## Pd4AuCuSn4 (Pm), +2.4% uniaxial strain along [010]
DFT-PBEsol results
density of states within about 0.2 eV of the Fermi level: 0.361 states/eV per atom
energy relative to the unstrained cell: 3.193 meV/atom
uniaxial stress, positive in tension: 2.345 GPa

## Al₃GaInSb₅ (No. 8), +1.6% biaxial (001) strain at constant perpendicular cell length
DFT-PBEsol results
hole mass (harmonic mean over directions): 0.088 m_e
energy relative to the unstrained cell: 5.306 meV/atom
mean in-plane stress, positive in tension: 1.736 GPa

## wurtzite cadmium selenide, shear strain of +2.25% between the [112̄0] and [0001] directions
Stillinger-Weber (force field) results
energy relative to the unstrained cell: 1.265 meV/atom
shear stress: 0.649 GPa

## C₅H₃Br₂N (No. 42)
HSE06+D3(BJ) results
calculated smallest direct gap: 4.855 eV
hole mass (harmonic mean over directions): 1.315 m_e

## 6R-TaS2 (R3m)
r2SCAN+rVV10 results
density of states within about 0.2 eV of the Fermi level: 0.560 states/eV per atom

## Cd₅Sc₄Ta (No. 123)
M06-SX results
density of states within about 0.2 eV of the Fermi level: 0.389 states/eV per atom

## GaInN₅Sc₃ (No. 44), biaxially strained by -3% in the (001) plane
DFT-HSE06 results
longest distance from Ga to its first shell of neighbours: 2.192 Å
strain normal to the (001) plane: 1.709 %

## Mo₅Nb₂ (No. 12)
DFT-r2SCAN results
density of states within about 0.2 eV of the Fermi level: 0.511 states/eV per atom
shear modulus (Hill average): 105.3 GPa
Young's modulus (Hill average): 276.3 GPa
Poisson's ratio (Hill average): 0.311
longitudinal speed of sound in a polycrystal: 6.290 km/s
transverse speed of sound in a polycrystal: 3.292 km/s

## C₁₆H₁₀ZnN₄O₂ (No. 2), [100] axis strained uniaxially by -1.2%
GAM results
remark: doubtful
mean electron mass: 5.84 m_e

## Cl₂GaI₂Y (No. 2), biaxially strained by -2% in the (001) plane
r2SCAN+rVV10 results
calculated smallest direct gap: 1.872 eV

## PoTi (No. 194)
DFT-HSE06 results
lowest optical phonon at the zone centre (negative if imaginary): 94.89 cm⁻¹

## silver thiophosphate (No. 31), [010] axis strained uniaxially by -2.4%
GLLB-SC results
mean electron mass: 0.23 m_e

## Ru₃Si₂Zn (No. 123), at a pressure of 6 GPa
DFT-r2SCAN results
change in volume: -2.330 %

## Be₃S₃TeZn (No. 6)
DFT-PBEsol results
mean electron mass: 0.47 m_e

## Br₅Ca₄Sb (No. 12), +3% strain along [010], no Poisson relaxation
PET-OMat-S (machine-learned potential) results
energy relative to the unstrained cell: 4.022 meV/atom
uniaxial stress, positive in tension: 1.208 GPa

## BaCrNbO₆Sr (No. 216), magnetic moments reversed on every other (001) plane
DFT-r2SCAN results
largest spin moment on one atom: 2.746 μB